Calculated properties

MACE-MPA-0 (machine-learned potential) predicts that trigonal In2La3Si (P-3m1, No. 164) has a formation energy of -0.5 eV/atom.
HSE06 hybrid DFT gives trigonal As3Ga5InN3 (P3m1, No. 156) (remark: doubtful: it includes the strain energy of another functional's geometry) a formation energy of 0.0 eV/atom.
DFT (PBEsol) predicts that LiYTe2 (I41/amd) has a formation energy of -1.3 eV/atom.
SevenNet-0 (machine-learned potential) predicts that hexagonal Hf2NSi (P63/mmc, No. 194) has a formation energy of -1.2 eV/atom.
DFT (PBEsol) predicts that half-Heusler BiPtSc has a formation energy of -1.0 eV/atom.
DFT (PBEsol) predicts that orthorhombic Cr3Ti (Immm, No. 71) has a formation energy of 0.0 eV/atom.
PET-OMat-S (machine-learned potential) predicts that tetragonal ordered CdSe0.125Te0.875 (P-4m2, No. 115) has a formation energy of -0.5 eV/atom.
HSE06 hybrid DFT gives tetragonal AgMg2Sc (P4mm, No. 99) (remark: doubtful: it includes the strain energy of another functional's geometry) a formation energy of -0.1 eV/atom.
DFT (PBEsol) gives hexagonal BaLiP (P63/mmc, No. 194) a formation energy of -0.9 eV/atom.
rSCAN predicts that cubic CaCu2In (Fm-3m, No. 225) has a formation energy of -0.1 eV/atom.
WC predicts that orthorhombic Ru3Ta5 (Cmmm, No. 65) (remark: doubtful: it includes the strain energy of another functional's geometry) has a formation energy of -0.3 eV/atom.
DFT-LDA predicts that tetragonal AgAl3Ni2 (P4/mmm, No. 123) has a formation energy of -0.5 eV/atom.